compound, symmetry, case, method, remark, result
TlGeTaO5, Pna21, -, "r2SCAN, from the elastic constants", -, polycrystalline longitudinal sound velocity 4.28 km/s; polycrystalline shear wave velocity vs 2.52 km/s; ΘD (elastic) 331 K
silver iron sulfide, I-42d, temperature: 300, HSE06, without scattering by spins, "largest eigenvalue of the κl tensor at 300 K (HSE06 + BTE) 1.74 W m-1 K-1; isotopically pure mean κL at 300 K (HSE06, BTE) 1.65 W m-1 K-1; phonon thermal conductivity along a at 300 K from the BTE with HSE06 force constants 1.74 W m-1 K-1; lattice thermal conductivity κb at 300 K from HSE06 BTE calculations 1.74 W m-1 K-1; phonon thermal conductivity along c at 300 K from Boltzmann transport calculations with the HSE06 hybrid functional 1.46 W m-1 K-1"